Simulation summary

Calculations on K2UTe2Se (C2/m) with r2SCAN+rVV10 yield a local magnetic moment on U of 2.14 μB, a local magnetic moment on Te of -0.10 μB and a local magnetic moment on Se of -0.08 μB.
Calculations on La2YbH8 (Immm) with r2SCAN yield a local magnetic moment on Yb of 0.13 μB.
With r2SCAN+U, we obtain for K3Ba2PuO6 (C2/m) a local magnetic moment on Pu of 2.83 μB.
Calculations on BaGaCr2O8 (P-3) with r2SCAN+U yield a local magnetic moment on Cr of 0.44 μB.